First-principles data

When gaseous Mo(C6H6) (name: (benzene)molybdenum) is calculated with binary-encounter-Bethe (BEB) theory on G0W0 levels//ωB97X-D3(BJ) (remark: not checked against measurements), the total electron-impact ionization cross section at 50 eV is 24.3 Å², the total electron-impact ionization cross section at 70 eV is 24.7 Å², the total electron-impact ionization cross section at 100 eV is 23.4 Å², the total electron-impact ionization cross section at 200 eV is 18.0 Å², the total electron-impact ionization cross section at 500 eV is 10.3 Å² and the total electron-impact ionization cross section at 1000 eV is 6.20 Å².
We ran r²SCAN ΔSCF on r²SCAN+rVV10 geometries on an O atom (bonded to C) of intact adsorbed RuCpEt(CO)2 on hydroxylated monoclinic HfO2(-111), with 2.3 terminal OH and 2.3 bridging OH per nm² (coverage 0.76 per nm²) (remark: not checked against measurements) and found that its core-level O 1s binding-energy shift (relative to O bonded to C in gaseous RuCpEt(CO)2) is 0.03 eV, its initial-state part of the O 1s shift (relative to O bonded to C in gaseous RuCpEt(CO)2) is 0.88 eV and its final-state (screening) part of the O 1s shift (relative to O bonded to C in gaseous RuCpEt(CO)2) is -0.85 eV.
We ran optB88-vdW//rev-vdW-DF2 on the elementary step CF3C(O)CO* + * → CF3CO* + CO* on Ir(100) (remark: the same calculation in rev-vdW-DF2 missed its lab check) and found that its activation barrier from the adsorbed reactant is 0.12 eV.
We ran HSE06 ΔSCF on r²SCAN+rVV10 geometries on a C atom (bonded to 3 H and C) of intact adsorbed EtOH on bare Si(111), with adatoms and rest atoms (2×2) (coverage 0.65 per nm²) (remark: the real surface's full reconstruction is left out) and found that its core-level C 1s binding energy (from the vacuum level of the adsorbate-free surface, calibrated to one measured line) is 290.64 eV.
We ran r2SCAN meta-GGA on an H atom (neighbours Ga at 1.59 Å (which has 3 O), Ga at 2.15 Å (4 O); nearest O at 2.50 and 2.64 Å) at an O vacancy holding one H (charge +1; as H on metal; the missing O was bonded to 3 Ga; nearest metals Ga at 2.0 Å, Ga at 2.0 Å, Ga at 2.2 Å, Ga at 3.1 Å and Ga at 3.3 Å) in amorphous Ga2O3 (remark: such values missed their lab check, which had only other elements; a learned potential made the glass) and found that its quadrupole coupling C_Q of ²H is 0.069 MHz and its field-gradient asymmetry η is 0.19.
When an interstitial Ru atom in galena (PbS) (Fm-3m) is calculated with DD-RSH-CAM (remark: a lower state may be missing; a further charge may be stable; this method missed its lab check), the lowest stable charge is 0.00 e.
We ran r²SCAN with semicore states on a Zn atom (bonded to 4 O at 1.92 to 2.17 Å) in amorphous In-Ga-Zn oxide (In:Ga:Zn = 1:1:4) (defect-free, quenched sample 5) (remark: such values missed their lab check; a learned potential made the glass) and found that its quadrupole coupling C_Q of ⁶⁷Zn is 34.1 MHz.
We ran LAK on r²SCAN geometries on an O atom (bonded to 3 In; to 4 In without the defect; 1.81 Å from the defect) at an O vacancy (charge +2; the missing O was bonded to 3 In; nearest metals In at 1.9 Å, In at 2.0 Å, In at 2.2 Å, In at 3.7 Å and In at 3.9 Å) in amorphous In-Zn oxide (In:Zn = 5:1) (remark: such values missed their lab check; a learned potential made the glass) and found that its quadrupole coupling C_Q of ¹⁷O is 5.06 MHz.
We ran PBEsol at r²SCAN's lattice on a defect pair of a substitutional Ti impurity at the Si site and an interstitial N atom in 4H-SiC (4H polytype, charge +2, Cs symmetry, local vibrational mode: the only one, mainly a stretch of C-N) and found that its harmonic wavenumber is 1510 cm-1.
We ran B3LYP-D4/C-PCM on aqueous acid attack by H3O⁺ on cluster-modeled SiGe (Ge(SiH3)3-SiH3) with hydrolytic Ge-Si bond rupture (3 extra explicit H2O, [etchant] = 1 M, dissociative mechanism) (remark: this method missed its lab check; ωB97M-V's barriers for Ge and SiGe are far above those from measured etch rates) and found that its Gibbs energy rise at 25 °C (between the two points that set ωB97M-V's barrier) is 207.6 kJ/mol.
We ran optB86b-vdW on r²SCAN geometries on a substitutional Ir impurity at the Ta site in cubic TaC (Fm-3m) (remark: not checked against measurements) and found that its solution energy (against bulk Ir and bulk Ta) is 4.34 eV.
We ran DFT (PBEsol) on P_1 on clean GaN(10-10) (remark: not checked against measurements) and found that its adsorption energy from the free atom (negative if bound) is -3.049 eV.
When the reaction Cu(dmap)2* → Cu(dmap)* + dmap* on Al-terminated θ-CuAl2(001) precovered with 2.7 C2H5 per nm² (1.83 nm² cell, dmap: 1-dimethylamino-2-propoxide) is calculated with optB88-vdW//rev-vdW-DF2 (remark: the same calculation in rev-vdW-DF2 missed its lab check on clean surfaces' barriers; the saddle has no imaginary mode on a rigid slab; the surface itself rearranges; the clean surface's value is doubtful), the energy of the transition state less that on the clean surface, both relative to the gas is -0.21 eV.
When interstitial F in the Cu(111) subsurface (F adlayer at 5.9 at./nm² (3 at./cell), most weakly held atom buried at its energetically preferred site 2.15–4.3 Å down, rest of the layer still on the surface) is calculated with rev-vdW-DF2 (remark: a host atom moved far off its site; metastable, as a structure with a displaced host atom lies lower), the vibrational frequency of F in the fixed host (lowest of three modes) is 191 cm⁻¹, the vibrational frequency of F in the fixed host (middle of three modes) is 197 cm⁻¹ and the vibrational frequency of F in the fixed host (highest of three modes) is 326 cm⁻¹.
When the aqueous oxidation of the Si-H bond of SiH(SiH3)2-H (a cluster model of silicon) by H2O2 with HF (3 further explicit waters, etchant at 1 mol/L, its parts already together, one-step oxidation) is calculated with DLPNO-CCSD(T)/CBS//B3LYP-D4 plus ωB97M-V/SMD solvation (remark: this method missed its lab check; the change with temperature is unreliable), the log10 of the Eyring rate per bond in s⁻¹ (80 °C, 1 mol/L of preassociated etchant) is -10.1.
We ran DD-PBE0 on r²SCAN+rVV10 geometries on the anatase polymorph of TiO2 with 1 Dy and 1 Ta incorporated substitutionally at Ti sites for every 16 formula units (most stable configuration found, fully relaxed cell, P1 symmetry) (remark: not checked against measurements; 4f levels left out) and found that its calculated band gap is 3.6 eV.
When a ferroelectric o-phase (Pca21) ZrO2 (001) layer between two grounded Cu (111) contacts (monodomain ferroelectric 8 cation layers thick, fcc Cu strained to be commensurate with it, sharp interfaces, zero of polarization at cubic fluorite) is calculated with LDA on r²SCAN+rVV10 geometries (remark: not checked against measurements), the out-of-plane electric field in the film (negative if it opposes the polarization) is 3.7 MV/cm.
We ran r2SCAN meta-GGA on Te-doped GaP (F-43m, 6.25% of P sites substituted, 1.5×10²¹ cm⁻³) (periodic dopants in charge state q = 0, undoped lattice parameters from r2SCAN, w/o SOC) (remark: the same calculation in HSE06 missed its lab check) and found that its optical effective mass (undoped host with as many electrons in rigid bands) is 0.402 m_e and its unscreened plasma energy (undoped host with as many electrons in rigid bands) is 2.30 eV.
When MoOCl4(ads) → MoCl4(ads) + O(ads) on Mo(110) at an Al precoverage of 14.3 nm⁻² (lateral cell area: 1.12 nm²) is calculated with harmonic transition-state theory on optB88-vdW//rev-vdW-DF2 (remark: the same calculation in rev-vdW-DF2 missed its lab check on clean surfaces' barriers; it may split as it lands; the saddle has no imaginary mode on a rigid slab; may be too fast, as any rise to the separated fragments isn't counted), the log10 of the forward rate constant in s⁻¹ (200 °C) is 8.3, the log10 of the forward rate constant in s⁻¹ (300 °C) is 9.0 and the log10 of the forward rate constant in s⁻¹ (400 °C) is 9.5.
When the transition state of the gas-phase silylation Ni(tmeda)Cl2 + SiH4 → Ni(tmeda)(SiH3)Cl + HCl (triplet path; tmeda: tetramethylethylenediamine) is calculated with ωB97X-D3(BJ), the Ni-Cl distance (breaking bond) is 2.99 Å, the Ni-Cl Mayer bond order (breaking bond) is 0.20, the H-Si distance (breaking bond) is 2.16 Å, the H-Si Mayer bond order (breaking bond) is 0.16, the Ni-Si distance (forming bond) is 2.39 Å and the Ni-Si Mayer bond order (forming bond) is 0.83.
We ran rev-vdW-DF2//r²SCAN+rVV10 on the etch step (*N)2(*NH)SiF + HF(g) + HF(g) → (*N)(*NH)SiF2 + *NH + HF(g) (HF breaking the Si-N back bond (to *N), with a second HF as the proton's relay) on β-phase Si3N4(0001) with mixed surface termination, 6.0 NH2 plus 6.0 NH per nm² (A = 1.50 nm² per surface cell) (remark: r2SCAN+rVV10 missed its lab check on barriers; a barrierless path may exist; a higher saddle may lie on the way; the saddle covers only part of the step) and found that its activation barrier (from the adsorbed state) is 1.71 eV, its transition-state energy (relative to the separated reactants) is 0.08 eV and its reverse barrier (from the adsorbed products) is 0.15 eV.
When Al(CH3)3 adsorbed on an aluminum-terminated Al3Ta(110) slab precovered with 5.7 iodine atoms per nm² (lateral cell area: 1.4 nm²) is calculated with rev-vdW-DF2 (remark: the layer rearranges into a higher form than its reference, and a lower one may exist; it may split as it lands), the net Bader charge on the adsorbate is -0.02 e, the work function change on adsorption is -0.16 eV and the highest harmonic wavenumber of the adsorbate is 3072 cm-1.
We ran PBEsol on HSE06 geometries on a defect pair of a substitutional Li impurity at the Mg site and a substitutional Li impurity at the Mg site in periclase (MgO) (defect charge -1, electron spin 1/2, point symmetry close to C_2v) (remark: HSE06, which gave the structure, may spread the hole too far) and found that its net spin on all the Li atoms is 0.00 electrons, its net spin on all the Mg atoms is -0.01 electrons and its net spin on all the O atoms is 1.01 electrons.
When the gas-phase ion-pair formation e⁻ + LaCl2(OtBu) → LaCl2⁺ + OtBu⁻ + e⁻ is calculated with CCSD(T)//ωB97X-D3(BJ) (remark: not checked against measurements), the thermochemical threshold energy at 0 K is 9.28 eV.